First-principles data

Compound & Space group & Functional & Remark & Bulk over shear modulus & Longitudinal sound speed [km/s] & Transverse sound speed [km/s] & Mean sound speed [km/s] & Debye temperature [K] & Minimum lattice thermal conductivity [W/(m K)] \\
\hline
Ag$_{5}$Ge & Cmmm, orthorhombic & r2SCAN & metallic, and in good metals electrons carry most of the heat & 4.44 & 3.62 & 1.51 & 1.70 & 196 & 0.55 \\